First-principles data

Compound	System	Method	Remark	Result
slab model of the tetragonal Hf0.5Zr0.5O2 (110) surface (P42/nmc, free-standing, 6 cation layers)	indexed on a 3.6 × 3.6 × 5.2 Å cell, Hf and Zr in alternate planes, with 2 HF taken up on each face per 26 Å² cell	r²SCAN+rVV10	not checked against measurements; it may have no barrier to the lower form; sensitive to the arrangement of H; only metastable	magnitude of the difference between its faces' vacuum levels 0.00 eV; change in ionisation energy from the bare film (from the bulk band edge, mean of both faces) -0.62 eV
a free-standing (111) film of 5 cation layers cut from monoclinic (P21/c) ZrO2	with 5 H2O taken up on each face per 49 Å² cell	PBEsol on r²SCAN+rVV10 geometries	not checked against measurements; some molecules are loosely bound and turn easily; sensitive to the arrangement of H	magnitude of the difference between its faces' vacuum levels 0.01 eV